Calculated properties

DFT-r2SCAN run on La5Cu4Ag in P4/mmm, no. 123 finished: hyperbolic window width = 0.00 eV, mean imaginary dielectric constant ε₂ due to interband transitions at wavelengths of 800 to 2500 nm = 21
DFT-r2SCAN run on Y6AgSe5 in C2/m finished: hyperbolic window width = 0.00 eV, mean imaginary dielectric constant ε₂ due to interband transitions at wavelengths of 800 to 2500 nm = 31
DFT-r2SCAN run on La2Ni4InSi3 in P-4m2, no. 115 finished: hyperbolic window width = 0.00 eV, mean imaginary dielectric constant ε₂ due to interband transitions at wavelengths of 800 to 2500 nm = 27
DFT-r2SCAN run on Au4Zn3In in Pmma, no. 51 finished: hyperbolic window width = 0.00 eV, mean imaginary dielectric constant ε₂ due to interband transitions at wavelengths of 800 to 2500 nm = 29